theta-Al₂O₃ [C2/m, monoclinic], aluminum-site vacancy, charge +1, spin 1, on the Al site with 4 O at a mean 1.77 Å, about C1 symmetry, nucleus: Al with 5 O at 1.79 to 1.95 Å, part of the defect, 3.49 Å from the atom with the most spin by r2SCAN on HSE06 geometries (remark: the state is in doubt) → aluminum-27 nuclear quadrupole coupling eQV_zz/h -8.52 MHz, spin-up minus spin-down electron count in the atom's Voronoi cell -0.002 electrons
low-density amorphous InGaZnO₄ (4.75 g/cm³), O atom (neighbours Zn at 2.08 Å (which has 4 O), In at 2.18 Å (6 O), In at 2.19 Å (5 O), In at 2.27 Å (5 O)), quenched structure 3, no defects by HSE06 ΔSCF on r2SCAN geometries (remark: not checked against measurements; a learned potential made the glass) → O 1s binding energy relative to the average for oxygen in the defect-free film 0.04 eV
organosilicate glass (SiCOH) in porous form (methyl:Si = 2:3, cell formula Si₂₇C₁₈O₄₅H₅₄), one N2 molecule, guest in the most stable position of one cell, its centre 2.84 Å from the nearest atom of the empty glass, nearest guest–host pair N–H at 2.73 Å by rev-vdW-DF2 on r2SCAN+rVV10 geometries (remark: not checked against measurements; the glass is a bond-switching model) → solution energy (relative to the free gas, negative if bound) -0.21 eV
wurtzite BeO, yttrium at the beryllium position by r2SCAN meta-GGA → nearest-neighbour Y–O distance, charge state +1 2.03 Å, off-center displacement of Y (charge state +1) 0.05 Å, nearest-neighbour Y–O distance, charge state 0 2.06 Å, off-center displacement of Y (charge state 0) 0.16 Å, nearest-neighbour Y–O distance, charge state -1 2.04 Å, off-center displacement of Y (charge state -1) 0.33 Å
*CH₂CNCH₂ → *CH₂NC + *CH₂ on the Si-terminated (111) facet of CoSi₂ by RPBE//rev-vdW-DF2 (remark: not checked against measurements) → ΔE_rxn (species adsorbed separately) 0.02 eV
an isolated pair of neutral C and La atoms, lowest electronic state found, relative to the separate atoms by scalar-relativistic Hartree-Fock (remark: not checked against measurements) → potential energy of interaction with the atoms 0.15 Å apart 11007.0 eV, potential energy of interaction with the atoms 0.2 Å apart 6313.0 eV, potential energy of interaction with the atoms 0.25 Å apart 3893.1 eV, potential energy of interaction with the atoms 0.3 Å apart 2565.8 eV, potential energy of interaction with the atoms 0.35 Å apart 1786.6 eV, potential energy of interaction with the atoms 0.4 Å apart 1287.2 eV
AlN(10-10), with one OH on each top Al and one H on each top N, band of the bend of OH bonded to Al (mixed with the Al-O stretch of OH bonded to Al; 6 modes per cell), 0.9 nm² cell by DFT (PBEsol) (remark: not checked against measurements) → integrated IR absorption intensity per cell, polarised along the surface normal 130 km/mol
bond scission in CH₃NH* yielding CH₃N* + H* on hexagonal MoSi₂(101̄1) terminated by Si atoms by rev-vdW-DF2 → N-H bond length in the transition state (breaking bond) 1.60 Å, imaginary frequency of the transition state (magnitude, rigid slab) 1300 1/cm, net charge on the adsorbate at the saddle point (Bader partitioning) -1.14 e, ZPE difference between transition state and initial state -0.24 eV
Si, substitutional gold atom next to the fluorine interstitial, net charge +1, Cs with pseudo-C3v symmetry by RPBE at r2SCAN's lattice (remark: further local modes may be missing) → defect bond length d_F-Si from a single-k-point calculation in the 64-site supercell 1.642 Å
α-cristobalite SiO₂(101) surface with 4.9 single silanol groups per nm², surface O atom (bonded to Si, and to Si of the adsorbate; 0.4 Å below the adsorbate-free surface's top heavy atom) beside the adsorbed product of the step O-H* + SiPh(OMe)3 → O-Si(OMe)3* + C6H6, adsorbed at an areal density of 0.61/nm² by HSE06 ΔSCF on r2SCAN+rVV10 geometries (remark: its lab check passed, but had no case like this; the product may have lower forms) → O 1s core-electron binding energy (CEBE) from the adsorbate-free substrate's vacuum level on a scale anchored to one measured line 538.16 eV, O 1s binding energy shift relative to the substrate peak 0.21 eV
HCHO on the (101̄1) surface of ruthenium by rev-vdW-DF2 → ΔE_ZPE,ads 0.03 eV, adsorbate net charge from Bader charge analysis -0.68 e, Δφ on adsorption at 0.93 nm² per adsorbate -0.24 eV, ω_max of the adsorbate (harmonic) 2862 1/cm
HF adsorbed on chlorinated m-HfO₂(1̄11) (2.3 nm⁻² terminal Cl, 6.9 nm⁻² bridging Cl), coverage 0.76 per nm², reacted: split into F (on Hf) and H (on Cl), 1 F-H bond opened by r2SCAN+rVV10 (remark: not checked against measurements; other products may be lower) → energy of reactive adsorption from the gas phase, negative for exothermic adsorption -0.87 eV
gas-phase DEA reaction BHBr₂ + e⁻ → BBr₂ + H⁻ by B2GP-PLYP-D3(BJ)//ωB97X-D3(BJ) (remark: not checked against measurements) → thermochemical threshold at 0 K 3.81 eV
gaseous SiMe3(acac), name: (acetylacetonato)trimethylsilane by ωB97X-D3(BJ) → distance between the central Si atom and a coordinating C atom 1.865 Å, shortest Si–O bond length (central atom to ligand) 1.683 Å, largest Si–O separation between centre and ligand 5.526 Å, smallest ∠(C–Si–C) 110 degrees, widest C–Si–C angle 112 degrees, smallest C–Si–O bond angle 90 degrees
Si₂H₆/C54-TiSi₂(111) (Si termination, CH₃CH(CH₃)O precoverage 4.4 nm⁻²), supercell area of 1.36 nm² by rev-vdW-DF2 (remark: the surface itself rearranges; the layer rearranges into a lower form than its reference; an adsorbed state may be short-lived; the search may have missed a lower arrangement of the layer) → adsorbate Si–H bond length 1.49 Å, d(Si–Si) in the adsorbate 2.35 Å
gaseous FNO, name: nitrosyl fluoride by ωB97X-D3(BJ) → Hirshfeld atomic charge of N 0.17 e, Hirshfeld atomic charge of O 0.00 e, Hirshfeld atomic charge of F -0.17 e